DFT results

At the r2SCAN meta-GGA level, a gold dopant on a gallium site in ordered Ga0.25Al0.75P (space group P-43m) (ordered phase of the alloy) (remark: this charge state isn't settled) shows a distance from the Au atom to its nearest neighbour, P (charge +1) of 2.45 Å, a displacement of the Au atom from the lattice site (charge +1) of 0.01 Å, a distance from the Au atom to its nearest neighbour, P (charge 0) of 2.41 Å and a displacement of the Au atom from the lattice site (charge 0) of 0.13 Å.